Within BEEF-vdW, monoclinic GeAs2Te4 (C2/m, No. 12) is found to have a volume per atom of 30 Å^3/atom.
Within r2SCAN, the (100) facet of tetragonal Al2Ga3As2Sb3 (I-4m2, No. 119) (6.3 Å thin film) (remark: doubtful: the cells may differ in a second way, such as a distortion that only some of them made, so their differences needn't come from the stated change) is found to have a calculated Eg (direct) of 0.599 eV.
Within r2SCAN+D3(BJ)-ATM, the (110) facet of cubic CdMgRb2F6 (Fm-3m, No. 225) (9.0 Å thin film) is found to have an ionisation energy of 7.3 eV.
BeHg3S4 (P-43m) was studied in HSE06 (remark: doubtful: it includes the strain energy of another functional's geometry), where its heat of formation equals -0.4 eV/atom.
Within r2SCAN, a neutral Nb-site vacancy in orthorhombic NbTi2B4 (Immm, No. 71) (35-atom cell, chemical potentials of the pure elements) is found to have an E_form of 5.3 eV.
A (10-10) film of Sr3PdSn3Bi2 (about 14 Å thick (on the ordered crystal's own axes)) was studied in WC, where its workfunction equals 3.0 eV.
Within LDA, Pt-site Cu in orthorhombic Zn4AuPtLa2 (Amm2, No. 38) (1/4 substitution) is found to have a DOS within ~0.4 eV of EF of 0.581 states/eV per atom.
Within r2SCAN, orthorhombic CdPb2Se3 (Immm, No. 71) is found to have a Hill-averaged shear modulus GH of 24.59 GPa, a modulus of elasticity (Hill average) of 64.24 GPa, a Poisson's ratio (Hill) of 0.306, a longitudinal acoustic velocity (polycrystalline average) of 3.373 km s⁻¹, a polycrystalline shear wave velocity of 1.782 km s⁻¹ and a ΘD (elastic) of 197.0 K.
A two-dimensional crystal of monoclinic Pt2MnSe6 (C2/m, No. 12) (layer count 1) was studied in HSE06, where its maximum atom-resolved spin moment equals 3.692 μ_B.
Within DSH, Ni-site Bi in rhombohedral HNiOF (R3m, No. 160) (1/7 substitution) is found to have a calculated max. energy gap near EF of 5.268 eV, a calculated energy gap between occupied and unoccupied states of 1.413 eV, a total spin moment per cell of 11 μ_B and a maximum atom-resolved spin moment of 1.833 μ_B.
Within PBEsol, trigonal Mo4W3Ta2 (P-3m1, No. 164) is found to have a single-crystal elastic constant C44 of 146.2 GPa, a Poisson's ratio (Hill) of 0.304, a longitudinal acoustic velocity (polycrystalline average) of 5.472 km s⁻¹, a polycrystalline shear wave velocity of 2.905 km s⁻¹ and a ΘD (elastic) of 384.6 K.
A sheet of In2SiS2Se (P-1) (1 layer) was studied in LDA, where its electron affinity equals 3.1 eV.
Within HSE06, O-site F (2-fold site) in monoclinic InWO4 (P21/c, No. 14) (1/16 substitution) (remark: doubtful: it includes the strain energy of another functional's geometry) is found to have a substitution energy E_sub of 0.6 eV.
A neutral Te-site vacancy (site 2 of 2) in orthorhombic Co2Te2ClBr (Pmm2, No. 25) (24 atoms/cell) was studied in rVV10, where its degree of spin polarisation around EF equals -25.67 %, its total spin moment per cell equals 4.511 μ_B and its maximum atom-resolved spin moment equals 1.534 μ_B.
Within MS-PBEl, the (110) surface of Ru3ZnSi2 (P4/mmm) (8.2 Å film) is found to have a workfunction of 4.6 eV.
A neutral Se-site vacancy (site 2 of 2) in orthorhombic ordered ScSe0.75S0.25 (Cmmm, No. 65) (32 atoms/cell) was studied in PBEsol, where its DOS within ~0.4 eV of EF equals 0.558 states/eV per atom.